[rev-vdW-DF2] COOH adsorbed on Ru(0001) precovered with 4.9 C2H5 per nm², 1.02 nm² cell (remark: the layer has a lower arrangement that the search missed; the search may have missed a lower arrangement of the layer): minimum adsorbate–surface O–Ru distance = 2.19 Å, minimum adsorbate–surface C–Ru distance = 2.03 Å, longest intra-adsorbate O-C bond length = 1.36 Å, d_O–H of the adsorbed species = 0.98 Å